Computed values

[r2SCAN molecular dynamics] boron nitride, N knock-on, hexagonal BN structure, atom with 3 B neighbours, 192 atoms at 0 K, lattice from r2SCAN+rVV10, recoil direction [1 -0.55 -0.45 -0.43] (45° from a bond), passing 0.6 Å from the N atom 5.0 Å along the path (remark: not checked against measurements; from the kinematics of one head-on collision with a free atom): kinematic threshold energy Eth of incident Xe ions for any lasting lattice damage = 68.0 eV, electron beam energy threshold for any lasting displacement damage = 134 keV
[r2SCAN molecular dynamics] silicon(IV) oxide, Si knock-on, low-quartz structure, supercell of 180 atoms at 0 K, struck atom bound to 4 O and launched along [-0.41 0.18 0.24 -1], 51° from the vector to one of them, O at forward distance 1.1 Å and lateral offset 1.2 Å (remark: this method missed its lab check in oxides; from the kinematics of one head-on collision with a free atom): kinematic threshold energy Eth of incident Xe ions for any lasting lattice damage = 53.6 eV, electron beam energy threshold for any lasting displacement damage = 306 keV